Calculated properties

tetragonal TaPt₂ in #139 | PET-MAD-S 1.6 (machine-learned potential) | bulk modulus K 228 GPa
tetragonal NbNi₂Al₅ in #139 | MACE-MPA-0 (machine-learned potential) | bulk modulus K 150 GPa